Simulation summary

[PET-OMat-S (machine-learned potential)] ZnNi2AgSc4 (#166): volume = 17.7 Å³ per atom
[HSE06] Rh5Os4 (#139), at the lattice parameters of Os4Pt5: computed band gap = 0.00 eV
[PBEsol] SnPb2S3 (#59): shear modulus (Hill average) = 28.93 GPa, Young's modulus (Hill average) = 73.54 GPa, energy relative to the Immm structure = 1.46 meV/atom, Poisson's ratio (Hill average) = 0.271, longitudinal speed of sound in a polycrystal = 3.640 km/s, transverse speed of sound in a polycrystal = 2.040 km/s
[r²SCAN] TiZrO4 (#13): electron effective mass = 2.06 electron masses
[PBEsol+DMFT] Rh3Ru5 (#229): largest lasting moment of a d shell in the paramagnet = 0.626 μB, largest instantaneous moment of a d shell = 1.713 μB, mass enhancement of the quasiparticles = 1.518
[HSE06+D3(BJ)] C6H8N2O2 (#14): computed smallest direct gap = 3.372 eV, hole mass (harmonic mean over directions) = 2.979 m_e
[r²SCAN] NiCu2Sn4 (R-3m), -1.5% biaxial strain in the (0001) plane: lattice constant a = 4.144 Å, lattice constant c = 27.04 Å, density = 8.181 g/cm³, mean distance to the nearest neighbour = 2.578 Å, shortest distance from Ni to its first shell of neighbours = 2.505 Å, longest distance from Ni to its first shell of neighbours = 2.637 Å
[PBEsol+U+SOC] SnSc4SiS2 (#119): density of states within about 0.2 eV of the Fermi level = 0.260 states/eV per atom
[r²SCAN] Hf2O3 (#12), uniaxial strain ∥ [010]: -1.5%: lattice constant a = 5.427 Å, lattice constant b = 9.032 Å, lattice constant c = 5.432 Å, density = 10.50 g/cm³, mean distance to the nearest neighbour = 2.136 Å, shortest distance from Hf to its first shell of neighbours = 2.101 Å
[r²SCAN] In4Cs4Po3Te (#8): formation energy = -0.75 eV per atom
[v2-sregTM] GaNi2Co (#123): density of states within about 0.2 eV of the Fermi level = 0.682 states/eV per atom, mean Fermi velocity = 2.500 10⁵ m/s, spin polarisation near the Fermi level = -67.73 %, largest spin moment on one atom = 1.570 μB
[r²SCAN] TiPtAl2 (P21/m): density = 8.120 g/cm³, mean distance to the nearest neighbour = 2.687 Å, lattice constant a = 5.011 Å, lattice constant b = 4.461 Å, lattice constant c = 5.433 Å, β of the conventional cell = 90.56 °
[TASK] HgAg2SiS2Te2 (#5): hole mass (harmonic mean over directions) = 0.853 m_e
[HSE06] Pd8Mn (#139), (101)-layered antiferromagnetic order: magnetic moment = 0.25 μB per atom
[HISS] La2Lu2SiGeO (Cmcm) (remark: doubtful: it includes the strain energy of another functional's geometry): energy relative to the I4mm order = 0.508 meV/atom
[MACE-MPA-0 (machine-learned potential)] Ti8Ge (#139), uniaxial strain ∥ [110]: -1% (remark: doubtful: it relaxed to a cell whose proportions differ from the given one's by over 8%): volume = 16.6 Å³ per atom